DFT results

intermetallic TaNi5 (C2/m, No. 12) / r²SCAN / minimum optical phonon frequency ω_min at the Γ point (imaginary modes negative) 146.8 cm⁻¹
hafnium tin sulfide (HfSnS2) (R-3m, No. 166) / PBEsol / density of electronic states g(E) within roughly 0.2 eV on either side of the Fermi level 0.431 states/eV per atom / ⟨vF⟩ 7.056 10⁵ m/s / polycrystalline shear modulus in the Voigt-Reuss-Hill approximation 20.21 GPa / isotropic Young's modulus in the Voigt–Reuss–Hill (VRH) scheme 54.42 GPa / elastic stiffness coefficient c11 112.2 GPa / elastic stiffness coefficient c12 35.59 GPa
Na2GeMoN4 (I-4, No. 82) / PBEsol / Debye temperature (elastic) 434.6 K
Ga7N2P4As (R3m, No. 160) / PET-OMat-S (machine-learned potential) (remark: without LO-TO splitting) / highest Γ-point phonon frequency 568 cm⁻¹
ordered Sr0.25Ca0.75AuAs (C2/m, No. 12) / SevenNet-l3i5 (machine-learned potential) / mean atomic volume 23.7 Å^3/atom
MgCeSn (I4/mmm) / r²SCAN (remark: doubtful) / mean atomic volume 28.1 Å^3/atom
Ti3Mo (Cmmm) / PBEsol / bulk modulus 144 GPa
KRb3AuICl2 (Pm, No. 6) / PBEsol / direction-averaged hole mass mh (harmonic mean) 1.790 m0 / polycrystalline shear modulus in the Voigt-Reuss-Hill approximation 6.78 GPa / isotropic Young's modulus in the Voigt–Reuss–Hill (VRH) scheme 17.47 GPa / highest Γ-point phonon frequency of the simulation cell 128.0 cm⁻¹ / energy relative to the composition-weighted average of Rb4AuICl2 and K4AuICl2 in their P2/m forms 1.035 meV per atom / Poisson's ratio from the Hill-averaged bulk and shear moduli 0.288
cesium sodium rhodium chloride (Cs2NaRhCl6) (Fm-3m, No. 225) / vdW-DF-C09 / mean atomic volume 26.0 Å^3/atom
vanadium(IV) sulfide (VS2) (R3m, No. 160), -2.4% axial strain in the [1-100] direction / HSE06+D3(BJ) / total magnetic moment per atom 0.33 μB/atom
ZrGe2O6 (P-31m, No. 162) / HSE06 / theoretical bandgap energy 5.35 eV
beryllium mercury sulfide (BeHgS2) (Cm, No. 8), +1.5% (001) biaxial strain / M06-2X / theoretical bandgap energy 4.59 eV
francium gold copper telluride (FrAu2CuTe2) (C2/m, No. 12) / PBEsol+SOC / theoretical bandgap energy 0.76 eV
hexagonal dicobalt germanide (P63/mmc, No. 194) / r2SCAN+rVV10 / mean atomic volume 11.1 Å^3/atom
sodium gadolinium selenide (NaGdSe2) (R-3m, No. 166), -1.6% (0001) biaxial strain / HSE06 / minimum optical phonon frequency ω_min at the Γ point (imaginary modes negative) 108.2 cm⁻¹
Sr2Ca2As2S (I4/mmm, No. 139) / PBEsol (remark: without LO-TO splitting) / highest Γ-point phonon frequency 452 cm⁻¹
ordered Zr2Ge0.5Si0.5 (I422, No. 97), -3% (100) biaxial strain / HSE06 / mean atomic volume 18.8 Å^3/atom
Hf2SnS4Se2 (Cm, No. 8) / r2SCAN+rVV10 / direction-averaged hole mass mh (harmonic mean) 0.484 m0
Cs4H4TeSSe2 (Cm) / HSE06 (remark: doubtful: it relaxed to a cell whose proportions differ from the given one's by over 8%) / direction-averaged hole mass mh (harmonic mean) 1.102 m0 / polycrystalline shear modulus in the Voigt-Reuss-Hill approximation 3.53 GPa / isotropic Young's modulus in the Voigt–Reuss–Hill (VRH) scheme 9.31 GPa / highest Γ-point phonon frequency of the simulation cell 2674 cm⁻¹ / energy relative to the composition-weighted average of Cs2H2SSe and Cs2H2TeSe in their P1 forms 0.883 meV per atom / Poisson's ratio from the Hill-averaged bulk and shear moduli 0.319
AgIn2Ga3S4Se4 (P2, No. 3) / PBEsol (remark: doubtful: the gap is so narrow that the bands may be inverted) / direction-averaged hole mass mh (harmonic mean) 0.791 m0
Ti4LiCu (Cmmm) / r²SCAN / ρ 4.620 g cm⁻³ / average nearest-neighbor distance 2.748 Å / unit-cell parameter a 4.137 Å / length of lattice vector b 10.98 Å / unit-cell parameter c 4.145 Å / mean distance between the Ti site and its first-shell neighbors 2.853 Å
CaPd2PAs (I4mm) / HISS / density of electronic states g(E) within roughly 0.2 eV on either side of the Fermi level 0.296 states/eV per atom
diindium trioxide (In2O3) (P63/mmc, No. 194) / MACE-MPA-0 (machine-learned potential) / formation energy per atom -1.67 eV atom⁻¹; vs experimental value: In2O3 (Ia-3): formation enthalpy = -222.47 kcal/mol (298 K)
AlGeO3 (P-31m) / r²SCAN / minimum optical phonon frequency ω_min at the Γ point (imaginary modes negative) 202.2 cm⁻¹ / average electronic part of the relative permittivity 3.305 / directionally averaged long-wavelength refractive index 1.818 / extraordinary minus ordinary refractive index 0.092
yttrium palladium silver germanide (YPdAgGe2) (I-4m2, No. 119) / PBEsol / minimum optical phonon frequency ω_min at the Γ point (imaginary modes negative) 86.51 cm⁻¹
hcp metallic silver / SCC-DFTB (tight binding) (remark: without LO-TO splitting) / highest Γ-point phonon frequency 108 cm⁻¹
intermetallic Co4Ni5 (I4/mmm, No. 139) / r²SCAN / minimum optical phonon frequency ω_min at the Γ point (imaginary modes negative) 160.0 cm⁻¹
cadmium molybdenum fluoride (CdMoF6) (R-3, No. 148) / r²SCAN / average nearest-neighbor distance 1.994 Å / unit-cell parameter c 15.00 Å / mean Cd-site bond distance (CN = 6) 2.228 Å
Mo2SSe2Te (R3m), -1.2% biaxial strain in the (0001) plane / r2SCAN+D3(BJ) / mean atomic volume 20.5 Å^3/atom
intermetallic LiTaOsPb (F-43m, No. 216) / r²SCAN / theoretical bandgap energy 0.94 eV
intermetallic LaHf2CoIr (Cmcm, No. 63) / MACE-MPA-0 (machine-learned potential) / mean atomic volume 21.7 Å^3/atom
BiZnAsO (R-3m) / PBEsol (remark: doubtful: the gap is so narrow that the bands may be crossed or inverted) / theoretical min. direct gap 0.775 eV